DFT results

amorphous oxide of In and Zn in the atomic ratio 1:2, Zn atom (bonded to 4 O at 1.91 to 2.04 Å), quenched sample no. 7, free of defects
functional: HSE06 on r²SCAN geometries
remark: such values missed their lab check; a learned potential made the glass
⁶⁷Zn quadrupole coupling C_Q (eQV_zz/h): -22.4 MHz

amorphous oxide of In and Zn in the atomic ratio 1:3, Zn atom (bonded to 4 O; 3.24 Å from the defect) (the higher in coupling of 2 such) at an O vacancy with one H 2.2 Å away (charge -1; as H on metal; the missing O was bonded to 1 In and 3 Zn; the metals nearest to the vacant site are Zn at 1.6 Å, In at 1.9 Å, Zn at 2.1 Å, Zn at 2.2 Å and Zn at 3.2 Å)
functional: r2SCAN meta-GGA
remark: such values missed their lab check; a learned potential made the glass; the structure isn't a minimum in HSE06; it may ionize in a larger cell; metals trap two of the electrons, and in HSE06 such forms are almost never as stable as charge +1
⁶⁷Zn quadrupole coupling C_Q (eQV_zz/h): -18.5 MHz
EFG tensor asymmetry: 0.87

amorphous Ga-Zn oxide (Ga:Zn = 1:1), Zn atom (bonded to 4 O; 3.99 Å from the defect) at interstitial H (charge -1; as H on metal; nearest metals Ga at 1.5 Å, Zn at 2.8 Å, Zn at 2.9 Å, Ga at 3.1 Å and Ga at 3.2 Å)
functional: r2SCAN meta-GGA
remark: such values missed their lab check; a learned potential made the glass; usually not the lowest form at this charge; the sign means little, as η is near 1
⁶⁷Zn quadrupole coupling C_Q (eQV_zz/h): 25.4 MHz
EFG tensor asymmetry: 0.97

amorphous oxide of Ga and Zn in the atomic ratio 2:1, Zn atom (neighbours O at 1.89, 1.91 and 1.92 Å; nearest metal Zn at 3.05 Å; 2.2 Å from the defect) at an O vacancy (charge +2; the missing O was bonded to 2 Ga and 1 Zn; nearest metals Zn at 2.2 Å, Ga at 2.7 Å, Ga at 3.3 Å, Ga at 3.5 Å and Zn at 3.5 Å)
functional: r2SCAN meta-GGA
remark: such values missed their lab check; a learned potential made the glass
⁶⁷Zn quadrupole coupling C_Q (eQV_zz/h): 47.3 MHz
EFG tensor asymmetry: 0.14